Computed values

the Ta-Mn-Fe-Cd compound TaMn2Fe2Cd (#5) was studied in vdW-DF-cx (remark: doubtful: it includes the strain energy of another functional's geometry), where its energy of mixing from TaFe4Cd and TaMn4Cd in the F-43m structure equals 7.580 meV/atom.